DFT results

monoclinic RbCdBr<sub>2</sub>F (P2<sub>1</sub>/m)
functional: HSE06
theoretical smallest valence-to-conduction band separation at the same k-point: 4.37 eV
theoretical E<sub>gap</sub> with SO coupling: 4.17 eV

tetragonal YNiGa<sub>5</sub> (P4/mmm)
functional: r2SCAN
n(Y 4d) per atom summed over filled states: 2.5
band center ε_4d − E<sub>F</sub> of occupied Y states: -3.13 eV
n(Ni 3d) per atom summed over filled states: 8.8
band center ε_3d − E<sub>F</sub> of occupied Ni states: -2.65 eV
n(Ga 4s) per atom summed over filled states: 1.1
band center ε_4s − E<sub>F</sub> of occupied Ga states: -6.69 eV